Compound; Space group; System; Method; Result; lab value
Bi2Ni2S5; P-1; -; r2SCAN+rVV10; formation energy from the elements -0.40 eV/atom; -
monoclinic BaSbTe3; P21/c; -; r²SCAN; magnetic moment per atom 0.00 Bohr magnetons per atom; -
triclinic Sc2Sr2B4O11; P-1; -; r²SCAN; formation energy from the elements -3.11 eV/atom; -
orthorhombic nickel(III) sulfide (Ni2S3); Pmmn; -; r2SCAN+rVV10; cell volume per atom 18.0 Å³/atom; -
zircon gadolinium vanadate; -; -; HSE; calculated band gap E_g 4.52 eV; -
V2LiO4 spinel; -; -; r²SCAN; "largest atom-resolved magnetic moment 1.17 Bohr magnetons; volume magnetization μ_0M 0.51 T; absolute value of the spin polarization at E_F 99 %; energy gain of the FM state over the most stable alternative spin configuration 8 meV per magnetic atom"; -
monoclinic CrXeF6; P21/c; -; r2SCAN+rVV10; cell volume per atom 16.3 Å³/atom; -
tetragonal nickel aluminate (NiAl2O4); I-42d; -; r²SCAN; formation energy from the elements -2.71 eV/atom; NiAl2O4 (cubic, Fd-3m): formation enthalpy = -1920.5 kJ/mol, or -2.8435 eV/atom (298 K)
monoclinic NbYO3; P21; -; r²SCAN; "density 6.04 g/cm3; energy above the convex hull of competing phases -36 meV atom⁻¹; cohesive energy 7.13 eV/atom"; -
SrHf2CoP4; P-6m2; -; r²SCAN; "density 6.95 g/cm3; energy above the convex hull of competing phases 210 meV atom⁻¹; cohesive energy 5.08 eV/atom; N(E_F) 0.19 per eV per atom"; -
cubic AlB; Im-3; -; r²SCAN; "density 2.06 g/cm3; energy above the convex hull of competing phases 360 meV atom⁻¹; cohesive energy 4.58 eV/atom; N(E_F) 0.67 per eV per atom"; -
orthorhombic MnZrGe (101); Pnma; -; r²SCAN; surface energy γ 2.01 J/m2; -
trigonal Ge2ReO6; P-31m; -; r2SCANh; "calculated smallest direct band-gap energy E_g,dir 2.32 eV; density 8.08 g/cm3; energy above the convex hull of competing phases 84 meV atom⁻¹"; -
trigonal aluminum sulfide (Al2S3); P-31m; no spin; r2SCAN+rVV10; "density 2.44 g/cm3; cohesive energy 4.56 eV/atom"; "Al2S3 (P61): cohesive energy = 4.59 eV per atom (heats of formation); Al2S3 (wurtzite, P63mc): density = 2.55 g/cm³"
hexagonal AlRhSr; P-6m2; -; r²SCAN; calculated band gap E_g 0.00 eV; -
orthorhombic OsFeO4; P21212; transition: Néel; r2SCAN+U linear response; "mean-field Néel temperature T_N from linear-response theory 1051 K; paramagnetic Curie temperature θ_p from linear-response theory -856 K; magnon bandwidth from linear-response theory 302 meV; linear-response magnon speed 43.9 km s⁻¹"; -
orthorhombic Rh2CoSr7; Cmc21; -; r²SCAN; formation energy from the elements 0.00 eV/atom; -
monoclinic RuMn3TiP4; C2/m; -; r2SCAN+rVV10; "largest atom-resolved magnetic moment 3.50 Bohr magnetons; volume magnetization μ_0M 0.00 T; absolute value of the spin polarization at E_F 0.00 %; energy gain of the FM state over the most stable alternative spin configuration -65 meV per magnetic atom"; -
triclinic WIr2Te6; P-1; -; r2SCAN+rVV10; cell volume per atom 26.1 Å³/atom; -
monoclinic Ti10Sc8N21; C2/m; double counting: fixed, bands: r2scan, kelvin: 600; r2SCAN+DMFT at 600 K with a fixed double counting, paramagnetic; "calculated paramagnetic-phase band gap from dynamical mean-field theory 0.0 eV; DMFT mass renormalization 1.09; γ_DMFT per f.u. 12.0 mJ/(mol K²); maximum persistent local moment μ_loc (one Cartesian component, paramagnetic DMFT) 0.07 Bohr magnetons; largest unscreened (instantaneous) local moment along one axis within DMFT 1.34 Bohr magnetons"; -
orthorhombic NiCrC; Pnma; -; r²SCAN; cell volume per atom 9.4 Å³/atom; -
orthorhombic Pd3Si; Pnma; -; revTPSS; cell volume per atom 14.2 Å³/atom; -
cubic Al2Os3ReTa2 (110); Pn-3m; -; r²SCAN; surface energy γ 3.04 J/m2; -
NbTc2Sb; Fm-3m; -; r²SCAN; "elastic shear modulus 109 GPa; modulus of elasticity 285 GPa"; -